Ba₂Ca₂Zn₂AsPBi₂ (space group Cm, no. 8)
functional: DFT-r2SCAN
mass density: 5.679 g/cm3
average nearest-neighbor distance ⟨dNN⟩: 2.868 Å
lattice constant a: 18.31 Å
b lattice parameter: 4.490 Å
c: 7.181 Å
β (conventional cell): 90.21 degrees

VMn₂Sn (space group P4/mmm, no. 123)
functional: DFT-PBEsol
remark: doubtful
mass density: 8.429 g/cm3
average nearest-neighbor distance ⟨dNN⟩: 2.638 Å
lattice constant a: 4.002 Å
c: 3.439 Å
average distance from the Sn site to its 8 nearest neighbors: 2.638 Å

Ti₃TaAl₂C₂ (space group P3̄m1, no. 164)
functional: DFT-r2SCAN
mass density: 5.976 g/cm3
average nearest-neighbor distance ⟨dNN⟩: 2.311 Å
lattice constant a: 3.063 Å
c: 27.54 Å
average distance from the Ti site to its 3 nearest neighbors: 2.109 Å

C₁₀H₈N₂Se₂ (space group P2₁/c, no. 14)
functional: rVV10
mass density: 2.141 g/cm3
average nearest-neighbor distance ⟨dNN⟩: 1.259 Å
lattice constant a: 8.910 Å
b lattice parameter: 6.508 Å
c: 8.887 Å
β (conventional cell): 109.0 degrees

Fe2NiZnP (space group P4/mmm)
functional: DFT-PBEsol
remark: not the ground state
mass density: 6.412 g/cm3
average nearest-neighbor distance ⟨dNN⟩: 2.219 Å
lattice constant a: 4.111 Å
c: 4.086 Å
average distance from the P site to its 6 nearest neighbors: 2.052 Å

BaSrMgLaTe₄ (space group P2/m, no. 10)
functional: DFT-r2SCAN
mass density: 5.313 g/cm3
average nearest-neighbor distance ⟨dNN⟩: 3.176 Å
lattice constant a: 8.059 Å
b lattice parameter: 4.575 Å
c: 8.069 Å
β (conventional cell): 109.3 degrees

CuAlSeTe (space group R3m)
functional: DFT-r2SCAN
mass density: 4.985 g/cm3
average nearest-neighbor distance ⟨dNN⟩: 2.502 Å
lattice constant a: 4.145 Å
c: 19.95 Å
average distance from the Al site to its 4 nearest neighbors: 2.558 Å

MgNSe3 (space group R-3)
functional: r2SCAN+D3(BJ)
mass density: 4.566 g/cm3
average nearest-neighbor distance ⟨dNN⟩: 2.033 Å
lattice constant a: 6.002 Å
c: 19.25 Å
average distance from the N site to its 4 nearest neighbors: 2.077 Å